{"formula": "amorphous form of InGaZnO₄", "case": "O atom (bonded to 1 In and 3 Zn; 2.74 Å from the defect) at interstitial H (charge -1; as a hydroxyl; nearest metals Zn at 2.4 Å, Zn at 2.4 Å, Zn at 2.5 Å, In at 2.7 Å and Ga at 2.8 Å)", "xc": "r2SCAN", "remark": "such values missed their lab check; a learned potential made the glass; metals trap two of the electrons, and in HSE06 such forms are almost never as stable as charge +1; includes a lasting rearrangement of the glass", "electric quadrupole coupling constant C_Q of the O-17 nucleus [MHz]": 2.35, "ηQ": 0.55}